CaLaThB<sub>3</sub>N<sub>6</sub> [P-1]
functional: r2SCAN+rVV10
shear modulus: 62 GPa
Young's modulus: 162 GPa

Ca<sub>2</sub>CuSnGeAs [P6<sub>3</sub>mc]
functional: DFT-r2SCAN
shear modulus: 38 GPa
Young's modulus: 93 GPa

CuZnMnGaO<sub>4</sub> [I-4]
functional: r2SCAN+U
shear modulus: 30 GPa
Young's modulus: 83 GPa

Ba<sub>2</sub>Ti<sub>3</sub>Sb<sub>4</sub> [Ibam]
functional: DFT-r2SCAN
shear modulus: 19 GPa
Young's modulus: 49 GPa

VCoB<sub>4</sub> [P2/m]
functional: DFT-r2SCAN
shear modulus: 207 GPa
Young's modulus: 501 GPa

double perovskite barium manganese tungstate [Fm-3m]
functional: r2SCAN+U
shear modulus: 68 GPa
Young's modulus: 175 GPa

Fe<sub>8</sub>N [I4/mmm]
functional: DFT-r2SCAN
shear modulus: 84 GPa
Young's modulus: 220 GPa

NiRh2O4 [Imma]
functional: r2SCAN+U
shear modulus: 51 GPa
Young's modulus: 142 GPa

MgBe<sub>6</sub>C<sub>2</sub>N<sub>2</sub> [R-3m]
functional: DFT-r2SCAN
shear modulus: 204 GPa
Young's modulus: 457 GPa

Co<sub>2</sub>Ni<sub>4</sub>Ge<sub>3</sub> [Pnma]
functional: DFT-r2SCAN
shear modulus: 59 GPa
Young's modulus: 159 GPa

InSn<sub>2</sub>As [Pmmn]
functional: r2SCAN+rVV10
shear modulus: 25 GPa
Young's modulus: 64 GPa

Ag<sub>3</sub>VO<sub>4</sub> [R3c]
functional: DFT-r2SCAN
shear modulus: 10 GPa
Young's modulus: 29 GPa